Computed values

Compound  Space group  Case  Method  D(E) averaged from about 0.2 eV below to about 0.2 eV above E_F [states/eV per atom]  Energy difference ΔE with respect to the unstrained lattice [meV per atom]  Mean in-plane stress (negative in compression) [GPa]
TaMoS₂Se₂  P6̄m2, No. 187  +2.4% biaxial strain in the (0001) plane, other dimensions held  PBE+D3(BJ)  0.454  16.19  5.345